Simulation summary

monoclinic HfV2F8 in C2/m / r2SCAN+U / electron DOS effective mass: 3.9 m0 / NC (300 K): 1.9e+20 per cm³ / energy separation to the next conduction band of the same spin: 0.41 eV / effective mass of holes: 7.3 m0 / hole DOS effective mass: 16 m0 / valence band effective density of states Nv at 300 K: 1.5e+21 per cm³
Ti2AgAl in P4/mmm / r²SCAN / formation energy per atom: -0.21 eV per atom
triclinic AgAl7 in P-1 / r²SCAN / ρλ along the worst axis: 7.95 ×10⁻¹⁶ Ω m²
CuCoCrF6 in P-31c / HSE / calculated band gap: 2.42 eV
cubic Rb2CdNiF6 in Fm-3m / r2SCAN+U / formation energy per atom: -2.69 eV per atom
NbPd8 in I4/mmm / r²SCAN / dip position in the reflection spectrum: 600 nm / reflectance R(λ_dip): 62 %
Gd2PtAl6Si4 in R-3m / r²SCAN / ε2^inter(3 eV): 17 / ε2^inter(5 eV): 12
orthorhombic Ba4BiI5 in Immm / r2SCAN+rVV10 / nearest-neighbour bond length d(Ba–I): 3.43 Å / nearest-neighbour bond length d(Ba–Bi): 3.46 Å
orthorhombic Cr5Rh6Pt in Immm / r²SCAN / bulk elastic modulus: 201 GPa
orthorhombic ScIrSb in Pnma / r²SCAN / ε2^inter(3 eV): 14 / ε2^inter(5 eV): 9.1
trigonal KNaWCl6 in P-31c / r2SCAN+U+rVV10 shifted to the HSE06 gap / calculated offset of the absorption onset above the band gap: 0.22 eV / E_onset (direct absorption, α = 10/μm): 3.17 eV / linear absorption coefficient (direct transitions, 589 nm): 0.00 per μm / η_max of an ideal 0.5 μm thick solar cell (direct transitions only): 9.7 %
tetragonal SrZn2As2 in I4/mmm / r²SCAN / B/G ratio: 3.09 / longitudinal speed of sound: 3.79 km s⁻¹ / transverse sound velocity: 1.80 km s⁻¹ / average acoustic velocity: 2.03 km s⁻¹ / θ_Debye: 216 K / glass limit of κ_lat: 0.53 W m-1 K-1
trigonal ScCo3Al2 in P-3m1 / r²SCAN / DOS at the Fermi level: 0.35 per eV per atom
monoclinic Cu3SbS2 in C2/m / r²SCAN / DOS at the Fermi level: 0.51 per eV per atom
tetragonal La2Ir4Ga3Sn in P-4m2 / r²SCAN / EFG tensor eigenvalue Vzz for La: 3.12 ×10²¹ V/m² / ηQ(La): 0.15 / La quadrupolar coupling magnitude: 15.5 MHz / highest pure quadrupole resonance frequency of lanthanum: 3.32 MHz / EFG tensor eigenvalue Vzz for Sn: -6.13 ×10²¹ V/m² / ηQ(Sn): 0.00
HfRhGa4 in Cmcm / r²SCAN / formation energy per atom: -0.44 eV per atom
tetragonal NiOBr in P4/nmm / r2SCAN+U+rVV10 / DOS at the Fermi level: 0.31 per eV per atom
rhombohedral K3PbIrO6 in R-3c / r²SCAN / average spin moment ms per Ir site including the moments it induces: 1.88 μB
orthorhombic ZrSn2Se4 in Pbam / r2SCAN+rVV10 / B/G ratio: 1.81 / longitudinal speed of sound: 2.62 km s⁻¹ / transverse sound velocity: 1.48 km s⁻¹ / average acoustic velocity: 1.64 km s⁻¹ / θ_Debye: 160 K / glass limit of κ_lat: 0.33 W m-1 K-1
cubic Ca6In2NF in Fm-3m / r²SCAN / ε2^inter(0.5 eV): 2.5 / ε2^inter(0.75 eV): 1.1 / ε2^inter(1 eV): 0.78 / ε2^inter(1.25 eV): 0.95 / ε2^inter(1.5 eV): 2.0 / ε2^inter(2 eV): 6.4
Sr2CoRh2 in Immm / r²SCAN / average Bader volume of Sr: 19.2 Å3 / average Bader volume of Co: 19.6 Å3 / average Bader volume of Rh: 26.1 Å3
BaSn3S6 in P21/m / r2SCAN+rVV10 / shear modulus G: 25.6 GPa / E: 65.7 GPa / Poisson's ratio σ: 0.28 / mass density: 4.66 g/cm³ / K: 50.5 GPa / A^U: 0.56
orthorhombic Sc4AsSe2 in Cmcm / r²SCAN / ρλ along the worst axis: 33.9 ×10⁻¹⁶ Ω m²
monoclinic Li2NiGaO4 in P2/m / r2SCAN+U / net magnetization: 0.17 T